crystal  symmetry  system  theory  remark  result
LiTlZrF6  P312, #149  -  PBEsol  -  ε(0) 9.8
scheelite-type barium tungstate  -  at 3 GPa  HSE03+SOC  -  calculated direct band gap 6.080 eV
Ba4P2O  Cmce, #64  -  SG4  -  calculated Eg 0.89 eV
Ba2SrIn2As4  C2/m, #12  -  r2SCAN  -  reciprocal of the direction-averaged inverse hole effective mass 0.618 mₑ
Y3AgGa2  P4/mmm  -  PET-OMat-S (machine-learned potential)  -  formation energy -0.52 eV per atom
La2Br4ICl  Amm2, #38  -  M05  -  calculated direct band gap 4.354 eV
CdMgZnSSe2  Cc, #9  -  TASK  -  reciprocal of the direction-averaged inverse hole effective mass 0.504 mₑ
In4Al2N5As  P3m1, #156  -  PET-MAD-S 1.6 (machine-learned potential)  without LO-TO splitting  highest-frequency Γ mode without LO–TO splitting 789 1/cm